Hf₂Ti₅N₇ [Immm, orthorhombic] ((001) plane strained biaxially by -1.2%) was studied in DFT-PBEsol, where its lattice constant a equals 3.005 Å, its lattice constant b equals 4.261 Å, its lattice constant c equals 21.41 Å, its density equals 8.412 g/cm³, its mean distance to the nearest neighbour equals 2.109 Å and its shortest distance from Hf to its first shell of neighbours equals 2.130 Å.